DFT results

the reaction Sc(N(CH3)2)3(g) + 3 Al(C2H5)3(g) → Al3Sc(s) + 3 CH3NCH2(g) + 9 C2H4(g) + 6 H2(g) was studied in rev-vdW-DF2 (remark: this method missed its lab check, putting depositions too far uphill), where its reaction energy (electronic) equals 10.60 eV, its Gibbs free energy of reaction at 200 °C and 1 bar partial pressure of each gas equals 0.24 eV, its Gibbs free energy of reaction at 300 °C and 1 bar partial pressure of each gas equals -1.56 eV and its Gibbs free energy of reaction at 400 °C and 1 bar partial pressure of each gas equals -3.35 eV. C2H3⁻ formation by dissociative electron capture in gaseous AsH2(vinyl) with loss of neutral AsH2 was studied in PBE0-D3(BJ)//ωB97X-D3(BJ) (remark: not checked against measurements), where its thermodynamic threshold energy at 0 K equals 2.47 eV. Within HSE06 on r2SCAN geometries, an O atom (bonded to 1 In, 1 Ga and 1 Zn; 2.85 Å from the defect) at interstitial H (charge -1; as H on metal; nearest metals Ga at 1.6 Å, Zn at 2.1 Å, Zn at 3.0 Å, In at 3.2 Å and Zn at 3.3 Å) in a-InGaZnO (In:Ga:Zn = 1:1:2) (remark: such values missed their lab check; a learned potential made the glass; usually not the lowest form at this charge; includes a lasting rearrangement of the glass) is found to have a ¹⁷O quadrupolar coupling constant C_Q of 4.64 MHz. Cd on Si's site in GeSi3 in P-4m2 (an ordered alloy, on the 2g site with 2 Si + 2 Ge neighbours at a mean 2.38 Å, with the pure elements as reservoirs) was studied in r2SCAN with HSE06 band edges (remark: not checked against measurements), where its ΔHf (EF = E_VBM + Eg/2) equals 2.30 eV and its equilibrium charge state for a mid-gap Fermi level equals -1 e. A Zn atom (neighbours O at 1.93, 1.95, 1.98 and 2.16 Å; H at 1.85 Å; nearest metal Zn at 2.77 Å; 1.85 Å from the defect) at interstitial H (charge 0; as H on metal; nearest metals Zn at 1.9 Å, Zn at 1.9 Å, Zn at 2.8 Å, Ga at 2.9 Å and Ga at 3.4 Å) in amorphous Ga-Zn oxide (Ga:Zn = 1:2) was studied in LAK on r2SCAN geometries (remark: a learned potential made the glass; the structure isn't a minimum in HSE06; the isotropic part lacks core polarization; this form is never the stable one in HSE06), where its ⁶⁷Zn Fermi contact coupling constant equals -49.2 MHz, its principal ⁶⁷Zn hyperfine coupling constant of smallest magnitude equals -35.8 MHz, its principal value of A(⁶⁷Zn) with the second-largest magnitude equals -48.5 MHz and its zinc-67 principal hyperfine parameter A of largest magnitude equals -63.2 MHz. NH3 adsorbed on a full inhibitor layer of acetic acid (bound by AcOH + OH* → C2H3O2* + H2O; 0.7 per nm²) on methylated a-SiO2 representing SiOCH, with surface densities of 2.8 nm⁻² for Si-CH3 and 1.4 nm⁻² for OH (1.45 nm² cell, gas at 10 Pa) was studied in transition-state theory on rev-vdW-DF2//r2SCAN+rVV10 (remark: r2SCAN+rVV10 missed its lab check on layers' densities and losses; one patch of a glass that a learned potential made; the slab may have a lower form), where its log10 of the equilibrium fractional coverage of the molecular (non-dissociated) precursor state at 250 °C, ignoring its reactions equals -10.2. The point defect V_Zn in InGaZnO4 in P2/m (Ga and Zn ordered in rows, charge +1, spin 1/2, about C1 symmetry, nucleus: O with 1 O at 1.32 Å, 1 Ga at 2.03 Å and 1 Zn at 2.18 Å, 1.32 Å from the atom with the most spin) was studied in r2SCAN on HSE06 geometries (remark: the state is in doubt), where its e²qQ/h for ¹⁷O equals -13.6 MHz and its local spin population from Voronoi analysis equals 0.338 electrons. gaseous GeMe3(tBu) (name: (tert-butyl)trimethylgermane) was studied in ωB97X-D3(BJ), where its zero-point energy equals 6.324 eV.